| Crystal | Symmetry | Case | Method | Result | experiment |
|---|---|---|---|---|---|
| InB5N3P3 | Cm | - | PET-OMAD-S (machine-learned potential) | lowest optical-branch frequency at the BZ center (negative for an imaginary mode) 37.28 1/cm | - |
| RbCuCoTe2 | I-4m2 | - | MACE-MPA-0 (machine-learned potential) | lowest optical-branch frequency at the BZ center (negative for an imaginary mode) 48.42 1/cm | - |
| monoclinic HfO2 | P21/c | - | PBEsol | lowest optical-branch frequency at the BZ center (negative for an imaginary mode) 118.3 1/cm; average ε∞ 4.892; orientationally averaged refractive index in the long-wavelength limit 2.212 | HfO2 (monoclinic, P21/c): refractive index = 1.89 (film, at 630 nm, sputtered 180 min, 780 nm thick, spectrophotometry); HfO2 (phase not stated): electronic permittivity = 4 (from refractive index squared) |
| zinc fluorotitanate | Fm-3m | - | PBEsol | lowest optical-branch frequency at the BZ center (negative for an imaginary mode) -44.05 1/cm | - |
| FeRhCu2 | P4/mmm | - | PET-OMat-S (machine-learned potential) | lowest optical-branch frequency at the BZ center (negative for an imaginary mode) 151.1 1/cm | - |
| TiMoNiAl5 | Pmm2 | - | PET-OMat-S (machine-learned potential) | lowest optical-branch frequency at the BZ center (negative for an imaginary mode) 132.1 1/cm | - |
| TaNbAs2 | Imm2 | +2.4% biaxial strain in the (001) plane | PET-OMat-S (machine-learned potential) | lowest optical-branch frequency at the BZ center (negative for an imaginary mode) 127.7 1/cm | - |
| GaBPAs | R3m | - | LDA | lowest optical-branch frequency at the BZ center (negative for an imaginary mode) 96.84 1/cm | - |
| CdBe2ZnS4 | P3m1 | - | PBEsol | lowest optical-branch frequency at the BZ center (negative for an imaginary mode) 45.33 1/cm; average ε∞ 5.857; orientationally averaged refractive index in the long-wavelength limit 2.420 | - |
| CuAuAgSn2 | P3m1 | - | PET-OMat-S (machine-learned potential) | lowest optical-branch frequency at the BZ center (negative for an imaginary mode) 29.36 1/cm | - |
| indium mononitride | - | +0.75% biaxial strain in the (0001) plane | PBEsol | lowest optical-branch frequency at the BZ center (negative for an imaginary mode) 85.42 1/cm | - |
| ZrFeSi | P4/nmm | - | HISS | lowest optical-branch frequency at the BZ center (negative for an imaginary mode) 137.7 1/cm | - |
| PbZn5S4Te2 | R3 | - | SevenNet-l3i5 (machine-learned potential) | lowest optical-branch frequency at the BZ center (negative for an imaginary mode) 42.85 1/cm | - |
| Zr3GeP | Cmcm | - | HSE06 | lowest optical-branch frequency at the BZ center (negative for an imaginary mode) 93.12 1/cm | - |
| B1 thallium monochloride | - | +1% biaxial strain in the (110) plane | PET-OMat-S (machine-learned potential) | lowest optical-branch frequency at the BZ center (negative for an imaginary mode) 52.86 1/cm | - |
| Pd2Au3In2 | C2/m | - | PBEsol | lowest optical-branch frequency at the BZ center (negative for an imaginary mode) 57.00 1/cm | - |
| perovskite-type Mn4C | Pm-3m | - | SevenNet-l3i5 (machine-learned potential) | lowest optical-branch frequency at the BZ center (negative for an imaginary mode) 52.66 1/cm | - |
| Ca3SrNb2O9 | P-3m1 | - | CHGNet 0.3.0 (machine-learned potential) | lowest optical-branch frequency at the BZ center (negative for an imaginary mode) -205.9 1/cm | - |
| La2O3-type diuranium trinitride | - | - | LDA | lowest optical-branch frequency at the BZ center (negative for an imaginary mode) 108.8 1/cm | - |
| YbPt3B2 | P6/mmm | - | PBEsol | lowest optical-branch frequency at the BZ center (negative for an imaginary mode) -36.65 1/cm | - |
| Co4Pd3 | I4/mmm | - | EAM (force field) | lowest optical-branch frequency at the BZ center (negative for an imaginary mode) 73.39 1/cm | - |
| 1T-hafnium(IV) sulfide | P-3m1 | - | r2SCAN+D3(BJ) | lowest optical-branch frequency at the BZ center (negative for an imaginary mode) 158.9 1/cm | - |
| SrPt2Zn3 | Cmcm | - | PET-OMat-S (machine-learned potential) | lowest optical-branch frequency at the BZ center (negative for an imaginary mode) 62.84 1/cm | - |
| Ti2Mn2Co2GaAl | P-4m2 | - | PET-OMat-S (machine-learned potential) | lowest optical-branch frequency at the BZ center (negative for an imaginary mode) 150.2 1/cm | - |